[HSE] NaSmSe2 [R-3m, No. 166], arsenic at the selenium position (remark: 4f levels left out): (−1/0) level relative to the valence band maximum = 0.94 eV, (−1/0) level's depth below the conduction band minimum = 1.60 eV
[HSE] h-boron nitride, nitrogen self-interstitial: (0/+1) level relative to the valence band maximum = 0.44 eV, (0/+1) level's depth below the conduction band minimum = 5.08 eV, (−1/0) level relative to the valence band maximum = 2.01 eV, (−1/0) level's depth below the conduction band minimum = 3.51 eV, (−3/−1) level relative to the valence band maximum = 3.55 eV, (−3/−1) level's depth below the conduction band minimum = 1.97 eV
[r²SCAN] baddeleyite (zirconium oxide), complex of the oxygen self-interstitial and silicon at the zirconium position: (0/+1) level relative to the valence band maximum = 0.63 eV, (−2/0) level relative to the valence band maximum = 1.53 eV
[r²SCAN+rVV10 with HSE06 band edges] orthorhombic SiSe2 [Ibam], Br on Se's site: (0/+1) level relative to the valence band maximum = 1.47 eV, (0/+1) level's depth below the conduction band minimum = 1.15 eV, (−1/0) level relative to the valence band maximum = 2.02 eV, (−1/0) level's depth below the conduction band minimum = 0.60 eV